Simulation summary

Within TASK on r²SCAN+rVV10 geometries, 2H-WSe2:Os (P63/mmc, [Os] = 6.7×10²⁰ cm⁻³, 4.17% of W sites) (3D bulk layered phase, charge-neutral ordered dopants, undoped r2SCAN+rVV10 cell, mm2 dopant site, no spin-orbit) (remark: not checked against measurements) is found to have a ΔE of the fourth-lowest split CBM level relative to the undoped CBM of 0.066 eV, a relative spectral weight of the fourth-lowest level of the split CB edge of 14 %, a shift on doping of the fifth-lowest level into which the conduction band edge splits of 0.292 eV and a spectral weight of the fifth-lowest level into which the conduction band edge splits of 9 %.